DFT results

Formula; Symmetry; Functional; Result
monoclinic Pb6 S1 Se2 Te3; Cm; DFT (r2SCAN); "theoretical density 7.952 g/cm^3; nearest-neighbor distance averaged over all atoms 3.090 Å; lattice parameter along the a axis 23.20 Å; cell parameter along the b axis 4.472 Å; unit-cell edge length c 7.753 Å; ∠(a, c) of the conventional cell 109.5 °"
monoclinic Ge1 Hf1 O4; Pc; DFT (PBE); "theoretical density 8.149 g/cm^3; nearest-neighbor distance averaged over all atoms 1.886 Å; lattice parameter along the a axis 4.881 Å; cell parameter along the b axis 4.949 Å; unit-cell edge length c 5.350 Å; ∠(a, c) of the conventional cell 96.45 °"
monoclinic Al1 As2 Ga3 In2 Sb4; Cm; DFT (PBEsol); "theoretical density 5.364 g/cm^3; nearest-neighbor distance averaged over all atoms 2.586 Å; lattice parameter along the a axis 16.10 Å; cell parameter along the b axis 4.301 Å; unit-cell edge length c 10.26 Å; ∠(a, c) of the conventional cell 106.0 °"
hexagonal ordered CdTe0.75Se0.25; P63mc; DFT (PBEsol); "theoretical density 5.771 g/cm^3; nearest-neighbor distance averaged over all atoms 2.709 Å; lattice parameter along the a axis 9.042 Å; unit-cell edge length c 7.407 Å; mean Te–neighbor distance (4 nearest neighbors) 2.812 Å; mean Se–neighbor distance (4 nearest neighbors) 2.656 Å"
monoclinic ordered Ga0.75Al0.25N; C2/m; DFT (PBE); "theoretical density 6.451 g/cm^3; nearest-neighbor distance averaged over all atoms 2.089 Å; lattice parameter along the a axis 9.899 Å; cell parameter along the b axis 2.984 Å; unit-cell edge length c 5.172 Å; ∠(a, c) of the conventional cell 99.99 °"
cubic Cu6 Pd1 Pt1; Fm-3m; DFT (PBE); "theoretical density 10.98 g/cm^3; nearest-neighbor distance averaged over all atoms 2.633 Å; lattice parameter along the a axis 7.447 Å; mean Pt–neighbor distance (12 nearest neighbors) 2.633 Å; mean Pd–neighbor distance (12 nearest neighbors) 2.633 Å"
monoclinic Hf1 O10 Sc1 Y3 Zr1; Cm; DFT (r2SCAN); "theoretical density 5.119 g/cm^3; nearest-neighbor distance averaged over all atoms 2.101 Å; lattice parameter along the a axis 11.01 Å; cell parameter along the b axis 4.060 Å; unit-cell edge length c 10.76 Å; ∠(a, c) of the conventional cell 90.71 °"
trigonal C4 N4 Ta3 V1 Zr4; P3m1; DFT (PBEsol); "theoretical density 9.632 g/cm^3; nearest-neighbor distance averaged over all atoms 2.220 Å; lattice parameter along the a axis 6.080 Å; unit-cell edge length c 5.724 Å; mean Ta–neighbor distance (6 nearest neighbors) 2.216 Å; mean V–neighbor distance (6 nearest neighbors) 2.189 Å"
ZrGe2Si3N8; R-3m; DFT (PBEsol); "theoretical density 5.265 g/cm^3; nearest-neighbor distance averaged over all atoms 1.902 Å; lattice parameter along the a axis 5.736 Å; unit-cell edge length c 14.37 Å; mean Ge–neighbor distance (4 nearest neighbors) 1.907 Å; mean Zr–neighbor distance (4 nearest neighbors) 2.104 Å"
monoclinic ordered Sc0.625Al0.125In0.25N; P2; DFT (PBEsol); "theoretical density 5.495 g/cm^3; nearest-neighbor distance averaged over all atoms 2.177 Å; lattice parameter along the a axis 5.491 Å; cell parameter along the b axis 6.305 Å; unit-cell edge length c 5.493 Å; ∠(a, c) of the conventional cell 109.4 °"
Mg4SiGe3N8; P1; DFT (LDA); "theoretical density 4.208 g/cm^3; nearest-neighbor distance averaged over all atoms 1.865 Å; lattice parameter along the a axis 5.089 Å; cell parameter along the b axis 5.405 Å; unit-cell edge length c 6.531 Å; mean Ge–neighbor distance (4 nearest neighbors) 1.852 Å"
LaPdPt4; Cmmm; DFT (PBEsol); "theoretical density 15.58 g/cm^3; nearest-neighbor distance averaged over all atoms 2.748 Å; lattice parameter along the a axis 5.370 Å; cell parameter along the b axis 9.311 Å; unit-cell edge length c 4.372 Å; mean Pd–neighbor distance (6 nearest neighbors) 2.687 Å"